Simulation summary

Task: estimate the PBE+D3(BJ) result for Sc$_2$S$_2$Se in P$\bar{3}$m1.
Answer: V/N 27 Å³ per atom

Q: What does DFT-PBEsol give for ZrPdGe2Si2 in C2?
A: The density is 6.855 g/cc, the mean distance to the closest neighbouring atom is 2.647 Å, the a is 5.109 Å, the b lattice parameter is 8.218 Å, the lattice parameter c is 5.250 Å and the lattice angle β of the conventional cell is 118.7 deg.